Calculated properties

Compound, System, Theory, Remark, Result
oxygen interstitial close to the amorphous ZrO2/amorphous Al2O3 interface, "site in a-Al2O3 at 5.1 Å from interface no. 2, bound to 2 O in the +2 state and to 3 Al in the -2 state", TASK, one site in one model; a metastable level in HSE06; the glass itself may hold the carrier; its depth differs with its charge; the same calculation in HSE06 missed its lab check, "ε(+2/+1) − E_VBM, a-ZrO2 0.66 eV"
interstitial O near the interface of amorphous ZrO2 on amorphous SiO2, "0.8 Å into the amorphous ZrO2 from interface 1, bonded to 2 O at charge +2, bonded to 3 Zr at charge -2", HISS, one site in one model; a metastable level in HSE06; the defect moves or rebonds away from this site; not converged with the cell's size; its depth differs with its charge; the same calculation in HSE06 missed its lab check, "ε(0/-1) − E_VBM, a-ZrO2 2.83 eV; ε(-1/-2) − E_VBM, a-ZrO2 1.63 eV"